- CN2NbTi2 in I4mm, no. 107: optPBE-vdW density of states within about 0.4 eV of the Fermi level 0.360 states/eV per atom
- ordered LaAs0.2P0.6Sb0.2 in Cm, no. 8: r2SCAN density of states within about 0.4 eV of the Fermi level 0.149 states/eV per atom
- TaCoAl2 in P4/mmm, neutral Al vacancy, 32-atom cell, from the pure elements: MACE-MPA-0 (machine-learned potential) defect formation energy 3.02 eV
- SrMgRh2Ge2 in P4mm: r2SCAN+SOC density of states within about 0.4 eV of the Fermi level 0.379 states/eV per atom
- Ge2Ni9Sc in P4/mmm, no. 123, silicon dopant on a germanium site (Si(Ge)), 1 out of 8: r2SCAN lattice constant a 3.595 Å, lattice constant c 10.59 Å, mean distance from the doped site to its 12 nearest neighbours 2.467 Å, change in volume per atom -0.457 %
- PtAg3 in Pm-3m, Bi substituting for Ag, 1 in 24: PBEsol substitution energy -0.37 eV
- Al2Au2Sr, (100)-oriented film, ~9 Å thick, indexed on the ordered crystal's axes: PBEsol density of states within about 0.2 eV of the Fermi level 0.590 states/eV per atom
- As2IrLaRh(100) surface in P4/nmm, no. 129, 8.6 Å thick film: r2SCAN density of states within about 0.2 eV of the Fermi level 0.466 states/eV per atom
- GaOSc3 in P6_3/mmc, no. 194, aluminum dopant on a gallium site (Al(Ga)), 1 out of 6: PBEsol substitution energy 0.39 eV
- Br5CsMgRb2 in Immm, no. 71, neutral rubidium on the cesium site (Rb(Cs)), periodic cell with 36 atoms: r2SCAN theoretical widest gap near the Fermi level 4.457 eV, theoretical gap between filled and empty levels 4.457 eV
- CoGe2Zr2 in C2/m, no. 12: r2SCAN shortest distance between two atoms 2.299 Å
- Mg4Y3Cu2, (001) film, about 8 Å thick (on the ordered crystal's own axes): PBEsol work function 3.24 eV
- HfRhNiZn in I-4m2, (100) surface, 8.1 Å film: r2SCAN+rVV10 work function 4.37 eV
- Mg5Y in R32, neutral Mg vacancy (next to 10 Mg and 2 Y), 24-atom cell, Mg-rich: optB88-vdW (remark: doubtful: it includes the strain energy of another functional's geometry) defect formation energy 0.86 eV
- Ag3AuSc2 in P4mm, no. 99, magnesium dopant on a scandium site (Mg(Sc)) (next to 9 Ag and 1 Au), 1 out of 8: r2SCAN+SOC (remark: doubtful: it includes the strain energy of another functional's geometry) substitution energy 0.75 eV
- TaWS3Se in Cm, sheet, 3 layers: LDA density of states within about 0.2 eV of the Fermi level 0.502 states/eV per atom